DFT results

- triclinic Mo6CuCa17O35F in P1, triclinic: HSE06 theoretical band gap including spin-orbit coupling 2.00 eV
- rhombohedral Ba6SbO16As3 in R3m, rhombohedral: HSE06 theoretical band gap including spin-orbit coupling 5.42 eV
- triclinic Ga6In7AuAg14O28 in P-1, triclinic: r2SCANh theoretical band gap including spin-orbit coupling 1.46 eV, ρ 7.44 g cm⁻³, formation energy with respect to competing phases 60 meV per atom
- tetragonal Be5Cu9AgSi5Te20 in I-4, tetragonal: HSE06 theoretical band gap including spin-orbit coupling 1.23 eV
- monoclinic Mo7CrTlRb7Sb8O48 in Cm, monoclinic: HSE06 theoretical band gap including spin-orbit coupling 2.54 eV
- triclinic TlSb31O48 in P1, triclinic: r2SCANh theoretical band gap including spin-orbit coupling 2.04 eV, ρ 5.76 g cm⁻³, formation energy with respect to competing phases 41 meV per atom
- triclinic OsHf7O16 in P1, triclinic: HSE06 theoretical band gap including spin-orbit coupling 2.71 eV
- triclinic V8Bi7BaO32 in P1, triclinic: HSE06 theoretical band gap including spin-orbit coupling 1.37 eV
- Bi4Sc4TiSn3O24 in Cmm2: HSE06 theoretical band gap including spin-orbit coupling 2.48 eV
- orthorhombic N8O16IF48P7 in Cmmm, orthorhombic: HSE06+D3 theoretical band gap including spin-orbit coupling 3.24 eV, ρ 2.64 g cm⁻³, formation energy with respect to competing phases 17 meV per atom
- cubic Sn16In16NiO55 in P-43m, cubic: HSE06 theoretical band gap including spin-orbit coupling 1.73 eV
- rhombohedral VSn2La12NaO24 in R3, rhombohedral: HSE06 theoretical band gap including spin-orbit coupling 1.76 eV
- orthorhombic SnCd8Si3O16 in C222, orthorhombic: HSE06 theoretical band gap including spin-orbit coupling 2.72 eV, ρ 6.14 g cm⁻³, formation energy with respect to competing phases 60 meV per atom
- Mg7Cd8SnSi16P32 in P2: HSEsol theoretical band gap including spin-orbit coupling 0.56 eV, ρ 3.30 g cm⁻³, formation energy with respect to competing phases 23 meV per atom
- orthorhombic Ta4MnAg5Cs10Te20 in Fddd, orthorhombic: HSE06 theoretical band gap including spin-orbit coupling 0.56 eV
- orthorhombic V5CuBiAg5Cs12Te24 in F222, orthorhombic: HSE06 theoretical band gap including spin-orbit coupling 0.72 eV
- monoclinic TaAl6CuBa16Sb8S40 in Cm, monoclinic: HSEsol theoretical band gap including spin-orbit coupling 1.62 eV, formation energy with respect to competing phases 19 meV per atom
- triclinic Bi16AgYLu14O48 in P1, triclinic: r2SCANh theoretical band gap including spin-orbit coupling 1.80 eV, ρ 9.05 g cm⁻³, formation energy with respect to competing phases 59 meV per atom
- Mg7Cd8Zn16SnTe32 in Cm: HSEsol theoretical band gap including spin-orbit coupling 1.91 eV, ρ 5.34 g cm⁻³, formation energy with respect to competing phases 34 meV per atom
- monoclinic Ba24TlN8F23 in Cm, monoclinic: r2SCANh theoretical band gap including spin-orbit coupling 1.04 eV, ρ 5.18 g cm⁻³, formation energy with respect to competing phases 80 meV per atom
- Mg6Cd2InSe9 in P1: HSEsol theoretical band gap including spin-orbit coupling 1.07 eV
- monoclinic Nb3AgY11IO28 in P2, monoclinic: HSE06 theoretical band gap including spin-orbit coupling 2.95 eV, ρ 5.48 g cm⁻³, formation energy with respect to competing phases 32 meV per atom
- cubic ZnBa8B6N12 in Fd-3m, cubic: HSE06 theoretical band gap including spin-orbit coupling 3.17 eV, ρ 4.83 g cm⁻³, formation energy with respect to competing phases 52 meV per atom
- triclinic Hf3Zn8Mg24Li4O40 in P1, triclinic: HSE06 theoretical band gap including spin-orbit coupling 5.23 eV
- Ca36RhN11Te18 in P321: HSEsol theoretical band gap including spin-orbit coupling 2.13 eV, ρ 4.10 g cm⁻³, formation energy with respect to competing phases 16 meV per atom
- Li11CuZr4Nb4Te8O48 in P1: r2SCANh theoretical band gap including spin-orbit coupling 1.53 eV, formation energy with respect to competing phases 18 meV per atom
- GeSi15C16 in Pm: HSE06 theoretical band gap including spin-orbit coupling 2.98 eV
- monoclinic W12PtMg11O48 in C2, monoclinic: r2SCANh theoretical band gap including spin-orbit coupling 1.62 eV, ρ 7.25 g cm⁻³, formation energy with respect to competing phases 26 meV per atom
- tetragonal CdCa3O4 in I4/mmm, tetragonal: HSE06 theoretical band gap including spin-orbit coupling 3.25 eV, formation energy with respect to competing phases 0 meV per atom
- monoclinic Sn8PtZn15O32 in C2/m, monoclinic: r2SCANh theoretical band gap including spin-orbit coupling 1.05 eV, ρ 6.74 g cm⁻³, formation energy with respect to competing phases 49 meV per atom